Simulation summary

compound; method; remark; result
Ni(001)/MgTiO3(10−14) interface; r²SCAN+rVV10 with HSE06 band edges; -; electron barrier 1.21 eV
ZnSe(001)/PtSi interface; r²SCAN with HSE06 band edges; "this method failed a lab check: a barrier's change between two contacts on one III–V crystal; this method failed a lab check: a barrier's change between two nitrides or other such compounds on Si or Ge"; "electron barrier 1.15 eV; hole barrier 1.14 eV"
bcc Li(100)/α-Mg3Sb2(10-11); r²SCAN+rVV10 with HSE06 band edges; this method failed a lab check: a barrier's change between two metals on one substrate; "electron barrier -0.0909 eV; hole barrier 0.608 eV"
cubic CoGa(110)/rock-salt LiF(100); r²SCAN+rVV10 with HSE06 band edges; this method failed a lab check: a barrier's change between two metals on one substrate; "electron barrier 6.89 eV; hole barrier 4.96 eV"